Crystal	Space group	System	Method	Result
BaAg2Al2	P4/nmm	-	WC	electronic DOS in a window of about ±0.2 eV centered on the Fermi energy 0.671 states/eV per atom
ZnAuCaSr	Amm2, #38	-	PBEsol+D3	electronic DOS in a window of about ±0.2 eV centered on the Fermi energy 0.650 states/eV per atom; mean magnitude of the group velocity on the Fermi surface 4.274 10⁵ m/s
La5PtZn4	P4/mmm	-	GGA-PBEsol	electronic DOS in a window of about ±0.2 eV centered on the Fermi energy 0.961 states/eV per atom
HgSn5Se6	C2/m, #12	(010) surface plane, 6.3 Å film	DFT-LDA	electronic DOS in a window of about ±0.2 eV centered on the Fermi energy 0.302 states/eV per atom
CoTi2Ge2	P4/mbm	-	SOGGA	electronic DOS in a window of about ±0.2 eV centered on the Fermi energy 0.586 states/eV per atom
RhTa2	I4/mcm, #140	-	v2-sregTM	electronic DOS in a window of about ±0.2 eV centered on the Fermi energy 0.734 states/eV per atom
InIr2Ti	P4/mmm, #123	(110) surface plane, 8.4 Å film	mBEEF	electronic DOS in a window of about ±0.2 eV centered on the Fermi energy 0.646 states/eV per atom
Ti4GaC2Se	P-6m2	-	r2SCAN+D3(BJ)-ATM	electronic DOS in a window of about ±0.2 eV centered on the Fermi energy 0.257 states/eV per atom